Computed values

crystal; symmetry; case; functional; result
V₄InAlC₂; P6̄m2, #187; Ga atom occupying an In lattice site (Ga_In), sublattice concentration 1/4; r2SCAN; "lattice parameter along the a axis 2.936 Å; c 13.25 Å; average distance from the impurity site to the 12 nearest atoms 2.889 Å; relative change in volume per atom -1.419 %"
Y₂PtSi; Amm2, #38; -; r2SCAN; "lattice parameter along the a axis 4.169 Å; unit cell dimension b 3.986 Å; c 10.75 Å"
Sc₃GaN₄; C2/m, #12; Ge atom occupying a Ga lattice site (Ge_Ga), sublattice concentration 1/4; r2SCAN; "lattice parameter along the a axis 10.35 Å; unit cell dimension b 3.123 Å; c 5.452 Å; average distance from the impurity site to the 6 nearest atoms 2.124 Å; relative change in volume per atom -0.455 %"
YWN2; Pnma; O substituting for N (next to 3 W and 3 Y), 1 in 16; r2SCAN; "lattice parameter along the a axis 5.720 Å; unit cell dimension b 3.195 Å; c 10.48 Å; average distance from the impurity site to the 6 nearest atoms 2.313 Å; relative change in volume per atom 0.059 %"